First-principles data

According to DFT (r2SCAN), La3Co4Si4Cl (I-4m2) has a computed bandgap of 0.00 eV. At the DFT (r2SCAN) level, ZrO2 (P21/m) shows a computed bandgap of 4.79 eV. When ZrO2 (phase not stated) is measured, the band gap is 5.8 eV. According to hybrid DFT (HSE06), Mg3Cd5O8 (R-3m) has a computed bandgap of 1.63 eV. According to r²SCAN+rVV10, Sc₅GeNb₁₈S₃₆ (P312, trigonal) has a computed bandgap of 0.00 eV. According to r²SCAN+U, La16Ni7CoO32 (P2/m) has a computed bandgap of 2.27 eV. At the DFT (r2SCAN) level, La₂Cu₆Ti₇TaO₂₄ (R3̄, rhombohedral) shows a computed bandgap of 0.00 eV. According to hybrid DFT (HSE06), Ce11BiO24 (P-3m1) has a computed bandgap of 0.69 eV. At the hybrid DFT (HSE06) level, Bi2W4Se5S3Br3Cl3 (P3) shows a computed bandgap of 1.82 eV. At the DFT (r2SCAN) level, Ta₂O₅ (C2/m, monoclinic) shows a computed bandgap of 2.84 eV. When Ta2O5 (phase not stated) is measured, the band gap is 4.2 eV (300 K). According to G0W0 with spin-orbit coupling, HfGeO₄ (I4₁/amd, tetragonal) has a computed bandgap of 6.89 eV. According to DFT (r2SCAN), PbSm₂ZrO₇ (Ama2, orthorhombic) (remark: 4f levels left out) has a computed bandgap of 2.63 eV. At the hybrid DFT (HSE06) level, SnSe2 (Fd-3m) shows a computed bandgap of 0.94 eV. As measured, SnSe2 (CdI2 type (C6), P-3m1) has a band gap of 1.0 eV (indirect).